Computed values

formula, symmetry, system, method, remark, result, experiment
La2In, P63/mmc, on the lattice of Gd2In, PBE, -, electronic DOS in a window of about ±0.2 eV centered on the Fermi energy 1.277 states/eV per atom, -
MoN₂Zr, "P3̄m1, no. 164", -1% uniaxial strain along [1-100], PBE, -, "electronic DOS in a window of about ±0.2 eV centered on the Fermi energy 0.327 states/eV per atom; average v_F 3.491 10⁵ m/s; energy relative to the unstrained structure 1.197 meV/atom; uniaxial stress (+ tensile, − compressive) -3.763 GPa", -
N₄Ta₃W, "Imm2, no. 44", -2% biaxial strain in the (010) plane, LAK, -, electronic DOS in a window of about ±0.2 eV centered on the Fermi energy 0.272 states/eV per atom, -
SiC, Cm, -, PBEsol, -, electronic DOS in a window of about ±0.2 eV centered on the Fermi energy 0.172 states/eV per atom, -
CSi₇, "P4̄3m, no. 215", "-4.5% biaxial strain in the (001) plane, other dimensions held", r2SCAN, -, electronic DOS in a window of about ±0.2 eV centered on the Fermi energy 0.051 states/eV per atom; energy relative to the unstrained structure 62.62 meV/atom; direction-averaged in-plane stress σ_ip (positive for tension) -14.31 GPa, -
ordered Cu₂Sb₀.₅As₀.₅, "P4mm, no. 99", +2% uniaxial strain along [100], AM05, -, electronic DOS in a window of about ±0.2 eV centered on the Fermi energy 0.307 states/eV per atom, -
ordered PtGe₀.₅Si₀.₅, "P2₁, no. 4", -, PBEsol, -, electronic DOS in a window of about ±0.2 eV centered on the Fermi energy 0.229 states/eV per atom, -
VWSe2S2, P3m1, -, LDA, -, electronic DOS in a window of about ±0.2 eV centered on the Fermi energy 0.593 states/eV per atom, -
GeHgSeTe, "P4/mmm, no. 123", -, LDA, -, electronic DOS in a window of about ±0.2 eV centered on the Fermi energy 0.323 states/eV per atom; average v_F 6.287 10⁵ m/s; arithmetic mean of the Voigt and Reuss shear moduli 28.88 GPa; Young's modulus (Voigt–Reuss–Hill average) 75.84 GPa; elastic stiffness c11 114.4 GPa; elastic stiffness c12 64.03 GPa, -
TaNbN2, Pmm2, at 1.5 GPa, AM05, -, electronic DOS in a window of about ±0.2 eV centered on the Fermi energy 0.067 states/eV per atom, -
Fe2CoNi, Pmmm, -, PBEsol, -, electronic DOS in a window of about ±0.2 eV centered on the Fermi energy 1.080 states/eV per atom; average v_F 2.807 10⁵ m/s; spin polarisation near the Fermi level -35.94 %; largest atomic spin magnetic moment 2.450 μ_B, -
CrN₅Ti₃Zr, "I4mm, no. 107", -, r2SCAN+rVV10, -, electronic DOS in a window of about ±0.2 eV centered on the Fermi energy 0.351 states/eV per atom; spin polarisation near the Fermi level -7.37 %; largest atomic spin magnetic moment 2.273 μ_B, -
copper, -, -, SCAN, -, electronic DOS in a window of about ±0.2 eV centered on the Fermi energy 0.283 states/eV per atom; average v_F 11.46 10⁵ m/s; arithmetic mean of the Voigt and Reuss shear moduli 62.94 GPa; Young's modulus (Voigt–Reuss–Hill average) 167.9 GPa; elastic stiffness c11 219.6 GPa; elastic stiffness c12 143.3 GPa, "shear modulus 45 GPa (fcc), Young's modulus 120 GPa (fcc), C11 168 GPa (single crystal, 300 K), C12 121 GPa (single crystal, 300 K)"
Ag₂In, "P6₃/mmc, no. 194", -, PBEsol, -, electronic DOS in a window of about ±0.2 eV centered on the Fermi energy 0.222 states/eV per atom, -
ordered ZrSe₀.₅Te₁.₅, "P3m1, no. 156", -, revTPSS, doubtful, electronic DOS in a window of about ±0.2 eV centered on the Fermi energy 0.313 states/eV per atom, -
BiC₂Ta, "P6₃mc, no. 186", -, LDA, doubtful, electronic DOS in a window of about ±0.2 eV centered on the Fermi energy 0.182 states/eV per atom, -